First-principles data

freestanding (110)-oriented monoclinic Hf0.5Zr0.5O2 (P21/c) thin film with a thickness of 8 cation layers, alternately stacked Hf and Zr planes, 1 × (3 O removed, 2 N put in their place) per side per 38 Å² cell by LDA on r2SCAN+rVV10 geometries (remark: not checked against measurements) → surface energy (mean of both faces, relative to the crystal and free NH3 and H2O at 0 K) 3.7 J/m2, energy relative to the bulk monoclinic (P21/c) phase and free NH3 and H2O at 0 K 1113.8 meV per cation, energy of the crystal that it was cut from relative to the bulk monoclinic (P21/c) phase 0.3 meV per cation, energy change from the bare film (per 3 O replaced by 2 N, taking up NH3 and giving off H2O, negative if favorable) 5.000 eV, magnitude of the difference between its faces' vacuum levels 0.29 eV